formula  case  functional  remark  result
the 180° domain wall on (10-10) in wurtzite ZnO  the zigzag inversion boundary IDB*, at -1% biaxial strain across the polar axis  r2SCAN+rVV10  not checked against measurements  domain-wall energy 198 mJ/m²; domain-wall sideways-motion barrier per unit area (entire wall advancing one step) 274.5 mJ/m²; electric field at which the barrier to whole-wall motion vanishes at 0 K 20 MV/cm; polarization change across the domain wall 179.4 μC cm⁻²
the 180° domain wall on (010) in polar orthorhombic (Pca21) Hf0.5Zr0.5O2  with the tetragonal pattern kept and the polar layers shifted by half a cell, cations ordered in planes that alternate along c, at -1% biaxial strain across the polar axis  HSE06 on r2SCAN+rVV10 geometries  not checked against measurements  domain-wall energy 319.3 mJ/m²; barrier for rigid one-step wall motion, O staying in its cation tetrahedron 86.5 mJ/m²
(10-10)-oriented 180° domain wall in InN with the wurtzite structure  IDB* boundary on {10-10}, -4% equibiaxial strain ⊥ c  HSE06 on r2SCAN+rVV10 geometries  not checked against measurements  domain-wall energy 243.9 mJ/m²; domain-wall sideways-motion barrier per unit area (entire wall advancing one step) 573.8 mJ/m²
the 180° domain wall on (010) in polar orthorhombic (Pca21) ZrO2  with the tetragonal pattern reversed and the polar layers shifted by half a cell  r2SCAN  not checked against measurements  domain-wall energy 237.9 mJ/m²; barrier for rigid one-step wall motion, O staying in its cation tetrahedron 449.2 mJ/m²; polarisation change across the wall, with oxygen remaining in its cation tetrahedron 103.1 μC cm⁻²
(010)-oriented 180° domain boundary in polar orthorhombic HfO2, space group Pca2_1  Pbca-like wall (tetragonal pattern reversed, polar layers in register), +2% biaxial strain across the polar axis  PBEsol  not checked against measurements  domain-wall energy 11.9 mJ/m²; collective domain-wall motion barrier (one step, O crossing the cation plane) 248.4 mJ/m²; polarization difference across the wall, with oxygen crossing the cation plane 140.6 μC cm⁻²
90° ferroelectric domain wall lying in the (011) plane of Pca2_1 Zr0.75Hf0.25O2 in the head-to-tail configuration  a twin that exchanges b and c, by the operation (-a,c,b), cations ordered with one Hf in each 12-atom cell  r2SCAN+rVV10  not checked against measurements  domain-wall energy 546.6 mJ/m²; barrier for rigid one-step wall motion, O staying in its cation tetrahedron 145.2 mJ/m²; E_crit for rigid DW motion (0 K, O remaining in its cation tetrahedron) 9.1 MV/cm; polarisation change across the wall, with oxygen remaining in its cation tetrahedron 76.4 μC cm⁻²; normal expansion at the domain wall, δ⊥ 7 pm
(21-30)-oriented 180° domain wall in BeO with the wurtzite structure  an IDB* broken by a kink at every 2.5 cells, which steps forward by shifting these kinks along, with both directions across the polar axis strained by +2%  r2SCAN+rVV10  not checked against measurements  domain-wall energy 236.2 mJ/m²; domain-wall sideways-motion barrier per unit area (entire wall advancing one step) 176.0 mJ/m²; electric field at which the barrier to whole-wall motion vanishes at 0 K 31 MV/cm; polarization change across the domain wall 237.6 μC cm⁻²
the 180° domain wall on (10-10) in wurtzite AlN  the zigzag inversion boundary IDB*, at +2% biaxial strain across the polar axis  LDA on r2SCAN+rVV10 geometries  not checked against measurements  domain-wall energy 238.3 mJ/m²; domain-wall sideways-motion barrier per unit area (entire wall advancing one step) 409.7 mJ/m²
(21-30)-oriented 180° domain wall in MgS with the wurtzite structure  an IDB* broken by a kink at every 2.5 cells, which steps forward by shifting these kinks along, with both directions across the polar axis strained by -3%  r2SCAN+rVV10  not checked against measurements  domain-wall energy 133.1 mJ/m²; domain-wall sideways-motion barrier per unit area (entire wall advancing one step) 96.0 mJ/m²; electric field at which the barrier to whole-wall motion vanishes at 0 K 25 MV/cm; polarization change across the domain wall 123.0 μC cm⁻²
180° domain wall on (11-20) in R3c LiNb0.864Ta0.136O3  the Y wall, one random arrangement of 220 sites  r2SCAN on r2SCAN+rVV10 geometries  not checked against measurements  domain-wall energy 158 mJ/m²; mean Eb for domain wall motion by one step, wall kept flat 37 mJ/m²
(010)-oriented 180° domain boundary in polar orthorhombic Hf0.889La0.056Ta0.056O2, space group Pca2_1  tetragonal component conserved, polar layers matched across the boundary, one sample of random alloy disorder on 216 sites  r2SCAN on r2SCAN+rVV10 geometries  not checked against measurements; a layer may have turned towards the monoclinic phase  domain-wall energy 282 mJ/m²
(31-40)-oriented 180° domain wall in ZnS with the wurtzite structure  an IDB* broken by a kink at every 3.5 cells, which steps forward by shifting these kinks along, with both directions across the polar axis strained by -2%  LDA on r2SCAN+rVV10 geometries  not checked against measurements  domain-wall energy 233 mJ/m²; domain-wall sideways-motion barrier per unit area (entire wall advancing one step) 84.3 mJ/m²
(010)-oriented 180° domain boundary in polar orthorhombic Hf0.750Ce0.250O2, space group Pca2_1  tetragonal component conserved, polar layers matched across the boundary, one sample of random alloy disorder on 216 sites  PBEsol on r2SCAN+rVV10 geometries  not checked against measurements; the walls aren't all flat  domain-wall energy 68 mJ/m²
(10-10)-oriented 180° domain wall in CdSe with the wurtzite structure  IDB* boundary on {10-10}, +3% equibiaxial strain ⊥ c  PBEsol  not checked against measurements  domain-wall energy 69.7 mJ/m²; domain-wall sideways-motion barrier per unit area (entire wall advancing one step) 138.0 mJ/m²; polarization change across the domain wall 90.6 μC cm⁻²
(10-10)-oriented 180° domain wall in Al0.741Sc0.130Y0.130N with the wurtzite structure  IDB* boundary (zigzag), random-alloy model with 216 sites, one configuration only  r2SCAN on r2SCAN+rVV10 geometries  not checked against measurements  domain-wall energy 151 mJ/m²; mean Eb for domain wall motion by one step, wall kept flat 388 mJ/m²
(10-10)-oriented 180° domain wall in Zn0.750Ca0.250O with the wurtzite structure  IDB* boundary (zigzag), random-alloy model with 216 sites, one configuration only  PBEsol on r2SCAN+rVV10 geometries  not checked against measurements  domain-wall energy 93 mJ/m²; mean Eb for domain wall motion by one step, wall kept flat 158 mJ/m²
(21-30)-oriented 180° domain wall in ZnSe with the wurtzite structure  an IDB* broken by a kink at every 2.5 cells, which steps forward by shifting these kinks along, with both directions across the polar axis strained by -3%  PBEsol  not checked against measurements  domain-wall energy 195.2 mJ/m²; domain-wall sideways-motion barrier per unit area (entire wall advancing one step) 102.0 mJ/m²; polarization change across the domain wall 125.8 μC cm⁻²
(10-10)-oriented 180° domain wall in CuI with the wurtzite structure  IDB* running along the zigzag direction  r2SCAN+rVV10  not checked against measurements; a lower form on the path isn't counted  domain-wall energy -16.9 mJ/m²; domain-wall sideways-motion barrier per unit area (entire wall advancing one step) 132.9 mJ/m²; electric field at which the barrier to whole-wall motion vanishes at 0 K 31 MV/cm
(11-20)-oriented 180° domain wall in Ga0.683Sc0.317N with the wurtzite structure  armchair domain wall, single random-alloy snapshot (240 sites)  r2SCAN+rVV10  not checked against measurements  domain-wall energy 277 mJ/m²; mean Eb for domain wall motion by one step, wall kept flat 180 mJ/m²
180° domain wall on (11-20) in R3c LiTaO3  Y wall at +2% equibiaxial strain transverse to Ps  r2SCAN+rVV10  not checked against measurements  domain-wall energy 73.1 mJ/m²; domain-wall sideways-motion barrier per unit area (entire wall advancing one step) 17.7 mJ/m²; electric field at which the barrier to whole-wall motion vanishes at 0 K 2.2 MV/cm; polarization change across the domain wall 112.9 μC cm⁻²; normal expansion at the domain wall, δ⊥ -1 pm; largest Bloch-like polar displacement in the wall 0.01 Å
(010)-oriented 180° domain boundary in polar orthorhombic Hf0.250Zr0.750O2, space group Pca2_1  tetragonal mode changing sign across the wall, no offset between polar layers, locally Pbca, one random occupation of a 168-site cell  HSE06 on r2SCAN+rVV10 geometries  not checked against measurements  domain-wall energy 3 mJ/m²; mean barrier for the wall to move one step, held flat (with oxygen crossing the cation plane) 256 mJ/m²
(21-30)-oriented 180° domain wall in GaN with the wurtzite structure  an IDB* broken by a kink at every 2.5 cells, which steps forward by shifting these kinks along, with both directions across the polar axis strained by +2%  LDA on r2SCAN+rVV10 geometries  not checked against measurements  domain-wall energy 349.5 mJ/m²; domain-wall sideways-motion barrier per unit area (entire wall advancing one step) 182.9 mJ/m²
the 180° domain wall on (100) in tetragonal BaTiO3  at -0.5% biaxial strain across the polar axis  LDA on r2SCAN+rVV10 geometries  not checked against measurements  domain-wall energy 13.7 mJ/m²
(10-10)-oriented 180° domain wall in SiC with the wurtzite structure  IDB* boundary on {10-10}, +4% equibiaxial strain ⊥ c  LDA on r2SCAN+rVV10 geometries  not checked against measurements  domain-wall energy 396.5 mJ/m²; domain-wall sideways-motion barrier per unit area (entire wall advancing one step) 801.0 mJ/m²